DFT results

r2SCAN+rVV10 gives Br-adsorbed Cu(110) (θ = 1.4 Br/nm², initially adsorbate-free surface) (0.72 nm² surface cell) (remark: from a provisional projection) a mean Br-Cu ICOHP for added Br bonded to 2 Cu of -1.70 eV and an ICOBI_avg (Br–Cu) for added Br with 2 Br–Cu bonds of 0.26.